r2SCAN+rVV10 run on Si(111)(2×2) + 10.4 Br/nm², adsorbed on the bare adatom–rest-atom surface, A = 1.53 nm² per surface cell (remark: a rebuilt layer, which a real surface needn't reach; from a provisional projection) finished: initial-state average ICOHP of the back bonds to Si left unbroken, for surface Si that gains 1 added Br neighbours = -5.17 eV, mean ICOHP of remaining silicon–silicon back bonds after the modification at surface Si attached to 1 added Br = -5.53 eV